DFT results

Within RPBE, the +0.7% strained Rh3Au/Os(0001) surface at 10000 Pa and 110 °C (remark: counted from water less hydrogen) is found to have an energy of O(ads) of 0.61 eV. Cu/Ni(111) at 160 °C and 100 Pa was studied in VASP (RPBE) (remark: counted from water less hydrogen), where its energy of O(ads) equals 1.12 eV. Within RPBE, Cu/Ru(0001) at −1% strain, 145 °C, 10 Pa (remark: counted from water less hydrogen) is found to have an energy of O(ads) of 0.78 eV. Within RPBE, Os(0001) (ε = +1%, T = 400 °C, p = 10000 Pa) (remark: counted from water less hydrogen) is found to have an energy of O(ads) of -0.11 eV. Pt/Ru(0001) at 160 °C and 10000 Pa was studied in RPBE (remark: counted from water less hydrogen), where its energy of O(ads) equals 2.26 eV. Cu(111) (ε = −1.5%, T = 250 °C, p = 200 Pa) was studied in RPBE (remark: counted from water less hydrogen), where its energy of O(ads) equals 1.13 eV. Cu/Rh(111) at 190 °C and 10000 Pa was studied in RPBE (remark: counted from water less hydrogen), where its energy of O(ads) equals 0.72 eV. the −2% strained Rh3In/Os(0001) surface at 10000 Pa and 150 °C was studied in our DFT code (PBE) (remark: counted from water less hydrogen), where its energy of O(ads) equals 1.06 eV. Pt3Au/Pt(111) (T = 400 °C, p = 100 Pa) was studied in RPBE (remark: counted from water less hydrogen), where its energy of O(ads) equals 1.47 eV. Within RPBE, Os3Au/Os(0001) (T = 225 °C, p = 1000 Pa) (remark: counted from water less hydrogen) is found to have an energy of O(ads) of -0.30 eV.